We ran transition-state theory on HSE06-D3(BJ)//r2SCAN+rVV10 on tricarbonyl(trimethylenemethane)ruthenium adsorbed on a full inhibitor layer of butanethiol (bound by BuSH → C4H9S* + H*; 0.7 per nm²) on dried a-SiO2 substrate with strained Si exposed at the surface and free OH at 1.4 groups/nm² (at a gas pressure of 10 Pa, in a 1.45 nm² simulation cell) (remark: not checked against measurements; one patch of a glass that a learned potential made; the slab has a lower form; with estimated vibrations) and found that its log10 of the fractional coverage of physisorbed or chemisorbed intact molecules in equilibrium with the gas at 250 °C, not counting reactions is -7.5.

We ran transition-state theory on r2SCAN+rVV10 on the reaction CCTBA → Co2(CO)5(C6H10)* + CO* (CCTBA = dicobalt hexacarbonyl tert-butylacetylene) at a full inhibitor layer of aniline (bound by aniline → C6H6N* + ½ H2; 4.5 per nm²) on bare TiN(100) surface (at a gas pressure of 10 Pa, in a 1.78 nm² simulation cell) (remark: not checked against measurements; from a constrained structure, not a true saddle; with estimated vibrations) and found that its Arrhenius Ea of the reaction from the adsorbed state at 250 °C is 5.06 eV, its log10 of the first-order pre-exponential factor for reaction of the adsorbed species in s⁻¹ at 250 °C is 12.9, its log10(k/s⁻¹) from the adsorbed state at 250 °C is -35.8 and its log10 of the reaction probability at 250 °C is -49.8.

We ran transition-state theory on r2SCAN+rVV10 on tetrakis(dimethylamido)hafnium adsorbed on a full inhibitor layer of phenylphosphonic acid (bound by PhPO3H2 + OH* → PC6H5O3* + H* + H2O; 3.3 per nm²) on a-HfO2 with an OH site density of 6.7 sites/nm² (at a gas pressure of 10 Pa, in a 1.19 nm² simulation cell) (remark: not checked against measurements; one patch of a glass that a learned potential made; with estimated vibrations) and found that its log10 of the fractional coverage of physisorbed or chemisorbed intact molecules in equilibrium with the gas at 250 °C, not counting reactions is -6.3.

We ran rev-vdW-DF2//r2SCAN+rVV10 on the reaction MoO2(acac)2 → C10H13MoO6* + H* (by C-H scission; MoO2(acac)2 = bis(acetylacetonato)dioxomolybdenum) on clean (0001) surface of ruthenium (1.57 nm² periodic slab model) (remark: not checked against measurements; a structure isn't fully relaxed) and found that its energy of the adsorbed products relative to the separated reactants, with surface annealing is -3.93 eV.